Computed values

tetragonal Tl2KCsSe4 [I422] (ordered I422 structure with 33% unlike-atom pairs) was studied in PET-MAD-S 1.6+D3(BJ) (machine-learned potential), where its volume equals 31.3 Å³ per atom.
Within LDA, monoclinic Si2GeSn [P2/m] is found to have a volume of 23.4 Å³ per atom.
Within HSE06+D3(BJ), triclinic C6H16Al2Cl4N2 [P-1] (at p = 1.5 GPa) (remark: doubtful: the cell isn't fully relaxed) is found to have a volume of 10.2 Å³ per atom.
La2STeH2 [P-3m1] was studied in MS1, where its calculated band gap equals 2.09 eV.
Within r2SCAN+rVV10, orthorhombic MnCrO2F2 [Cmmm] is found to have a lattice constant a of 6.124 Å, a lattice constant b of 6.708 Å, a lattice constant c of 3.056 Å, a density of 4.680 g/cm³ and a mean distance to the nearest neighbour of 1.905 Å.
orthorhombic HfCl2 [Fmm2] was studied in HSE06+D3, where its volume equals 21.0 Å³ per atom.
Within GGA-PBEsol, SrTiNiAs2 [I-4m2] is found to have a density of 5.824 g/cm³, a mean distance to the nearest neighbour of 2.614 Å, a lattice constant a of 3.952 Å, a lattice constant c of 12.56 Å and a mean distance from the Ti site to its 4 nearest neighbours of 2.451 Å.
cubic Pb3MgSe4 [P-43m] was studied in mBEEF, where its hole mass (harmonic mean over directions) equals 0.568 m_e.